First-principles data

Calculations on RbB4CN3 [C2/c] with DFT-r2SCAN yield a theoretical density of 2.36 g/cm3, an energy relative to competing phases of 0 meV atom⁻¹ and a cohesive energy (E_coh) of 6.27 eV atom⁻¹.
Calculations on Ni2TiO4 [Fd-3m] with r2SCAN+U yield a theoretical density of 5.23 g/cm3.
With DFT-r2SCAN, we obtain for SrLu2Se4 [Pnma] a theoretical density of 6.67 g/cm3 and a cohesive energy (E_coh) of 5.14 eV atom⁻¹. Experiment gives it a density of 6.74 g/cm³ (CaFe2O4 type, X-ray density).
Calculations on VCr2B4 [Immm] with DFT-r2SCAN yield a theoretical density of 5.76 g/cm3, an energy relative to competing phases of 4 meV atom⁻¹, a cohesive energy (E_coh) of 5.78 eV atom⁻¹ and a total density of states (TDOS) at E_F of 0.60 per eV per atom.
With DFT-r2SCAN, we obtain for double perovskite Ba2ScTaO6 [Fm-3m] a theoretical density of 7.09 g/cm3, an energy relative to competing phases of -104 meV atom⁻¹ and a cohesive energy (E_coh) of 6.79 eV atom⁻¹.
With DFT-r2SCAN, we obtain for TmLuO2(O2) [P2_1/m] a theoretical density of 9.26 g/cm3 and an energy relative to competing phases of 18 meV atom⁻¹.
With DFT-r2SCAN, we obtain for Mn2GeSi [P2_1] a theoretical density of 6.92 g/cm3, an energy relative to competing phases of 112 meV atom⁻¹, a cohesive energy (E_coh) of 3.92 eV atom⁻¹ and a total density of states (TDOS) at E_F of 0.35 per eV per atom.
Calculations on TlMg6Zn7Te7Se7 [R3] with DFT-r2SCAN yield a theoretical density of 4.74 g/cm3, an energy relative to competing phases of 60 meV atom⁻¹ and a cohesive energy (E_coh) of 2.90 eV atom⁻¹.
Calculations on VCoAs [F-43m] with DFT-r2SCAN yield a theoretical density of 7.35 g/cm3, an energy relative to competing phases of 69 meV atom⁻¹, a cohesive energy (E_coh) of 4.46 eV atom⁻¹ and a total density of states (TDOS) at E_F of 0.80 per eV per atom.
Calculations on Cd2Zn2PSeSBr [P222_1] with DFT-r2SCAN yield a theoretical density of 4.79 g/cm3 and a cohesive energy (E_coh) of 2.58 eV atom⁻¹.
With DFT-r2SCAN, we obtain for Ta3MoNi2N [Fd-3m] a theoretical density of 13.69 g/cm3, an energy relative to competing phases of 3 meV atom⁻¹, a cohesive energy (E_coh) of 6.84 eV atom⁻¹ and a total density of states (TDOS) at E_F of 0.24 per eV per atom.
With HSEsol, we obtain for Cu16Zn8Sn8PTe7Se23Br [Cm] a theoretical density of 5.76 g/cm3 and an energy relative to competing phases of 35 meV atom⁻¹.
With DFT-r2SCAN, we obtain for Zn4GaAl5Se12 [P1] a theoretical density of 4.27 g/cm3, an energy relative to competing phases of 35 meV atom⁻¹ and a cohesive energy (E_coh) of 3.49 eV atom⁻¹.
Calculations on K2Ba2Te3 [P213] with r2SCAN+rVV10 yield a theoretical density of 4.46 g/cm3, an energy relative to competing phases of 15 meV atom⁻¹ and a cohesive energy (E_coh) of 3.68 eV atom⁻¹.
Calculations on LiTi2CO2 [P6_3/mmc] with DFT-r2SCAN yield a theoretical density of 4.22 g/cm3, an energy relative to competing phases of 18 meV atom⁻¹, a cohesive energy (E_coh) of 6.29 eV atom⁻¹ and a total density of states (TDOS) at E_F of 0.20 per eV per atom.
Calculations on Tl2S [P63/mmc] with r2SCAN+rVV10 yield a theoretical density of 8.12 g/cm3, an energy relative to competing phases of 17 meV atom⁻¹ and a cohesive energy (E_coh) of 3.00 eV atom⁻¹. In experiments on Tl2S (R-3), the cohesive energy is 2.52 eV per atom (heats of formation). In experiments on Tl2S (carlinite, R-3), the density is 8.1 g/cm³ (directly measured on natural mineral grains).
Calculations on K4YSb3Te8 [P4332] with r2SCAN+rVV10 yield a theoretical density of 4.87 g/cm3 and a cohesive energy (E_coh) of 3.13 eV atom⁻¹.
With DFT-r2SCAN, we obtain for Mn31OsN32 [Pm-3m] a theoretical density of 6.57 g/cm3, an energy relative to competing phases of 34 meV atom⁻¹, a cohesive energy (E_coh) of 4.62 eV atom⁻¹ and a total density of states (TDOS) at E_F of 0.32 per eV per atom.
Calculations on Sr6O5(O2) [P4/nmm] with DFT-r2SCAN yield a theoretical density of 4.93 g/cm3, an energy relative to competing phases of 16 meV atom⁻¹ and a cohesive energy (E_coh) of 5.11 eV atom⁻¹.
Calculations on Li2Ni2B [Immm] with DFT-r2SCAN yield a theoretical density of 4.16 g/cm3, an energy relative to competing phases of 60 meV atom⁻¹, a cohesive energy (E_coh) of 3.89 eV atom⁻¹ and a total density of states (TDOS) at E_F of 0.20 per eV per atom.
Calculations on KThPa2O3N3 [C2/m] with r2SCAN+rVV10 yield a theoretical density of 8.19 g/cm3, an energy relative to competing phases of 121 meV atom⁻¹ and a cohesive energy (E_coh) of 7.05 eV atom⁻¹.
Calculations on Li2Mg27Zn8Hf2O40 [P1] with DFT-r2SCAN yield a theoretical density of 4.81 g/cm3, an energy relative to competing phases of 94 meV atom⁻¹ and a cohesive energy (E_coh) of 5.01 eV atom⁻¹.
With r2SCAN+rVV10, we obtain for Al2TeSe2 [Cc] a theoretical density of 4.19 g/cm3, an energy relative to competing phases of 46 meV atom⁻¹ and a cohesive energy (E_coh) of 3.89 eV atom⁻¹.
With DFT-r2SCAN, we obtain for ZrSnGe [Cmcm] a theoretical density of 7.45 g/cm3, a cohesive energy (E_coh) of 4.68 eV atom⁻¹ and a total density of states (TDOS) at E_F of 0.305 per eV per atom.